DFT results

| Crystal | Symmetry | Case | Method | Remark | Result |
|---|---|---|---|---|---|
| Co3Ni2Si10 | C2/m | -1.2% biaxial strain in the (001) plane | DFT (PBE) | - | N(E) within ~0.4 eV of E$_F$ 0.220 states/eV per atom; strain energy per atom 2.943 meV atom⁻¹; mean in-plane normal stress in the tension-positive convention -3.134 GPa |
| GeSi$_9$C$_4$ | Cm | +1% isotropic strain within the (100) plane | GFN1-xTB (tight binding) | - | N(E) within ~0.4 eV of E$_F$ 0.083 states/eV per atom; strain energy per atom 2.409 meV atom⁻¹; mean in-plane normal stress in the tension-positive convention 2.543 GPa |
| Sr$_2$TiRuO$_6$ | P4/mcc | - | WC | doubtful: it includes the strain energy of another functional's geometry | configurational energy (I4/m ordering taken as zero) -7.308 meV atom⁻¹ |
| GeBiTe2 | P2/m | P2/m order with 67% unlike pairs | DFT (PBEsol) | - | cell volume per atom 29.3 Å³ per atom |
| HfZrSi$_2$O$_8$ | I-4m2 | +1% isotropic strain within the (110) plane | DFT (PBEsol) | - | lattice parameter along the a axis 6.584 Å; c-axis length 6.033 Å; calculated density 5.765 g/cc; average nearest-neighbor distance 1.717 Å; shortest O–X distance (X in the first shell) 1.637 Å; maximum distance from O to its first-shell neighbors 1.638 Å |
| LiAgTa$_2$O$_6$ | R3 | - | MACE-MPA-0 (machine-learned potential) | - | softest optical mode frequency at q = 0 (negative if unstable) 62.77 cm^-1 |
| Sr$_2$ZrTiO$_6$ | Amm2 | - | PBE+rVV10L | doubtful: it includes the strain energy of another functional's geometry | enthalpy of formation -3.28 eV atom⁻¹ |
| B$_4$P$_2$AsSb | Pmm2 | - | GFN1-xTB (tight binding) | - | bulk modulus B 147 GPa |
| YScB4N6 | Cm | - | PBEsol0 | - | calculated band gap 3.95 eV |
| ScInSe$_2$Te | - | sheet | HSEsol | doubtful | ionisation energy 5.35 eV |
| IrCuAl$_2$ | P4/mmm | -3% isotropic strain within the (100) plane | DFT (PBEsol) | - | N(E) within ~0.2 eV of E$_F$ 0.339 states/eV per atom |
| cadmoselite (cadmium selenide) | - | +1.2% isotropic strain within the (0001) plane | bond-order (force field) | - | strain energy per atom 2.125 meV atom⁻¹; mean in-plane normal stress in the tension-positive convention 1.048 GPa |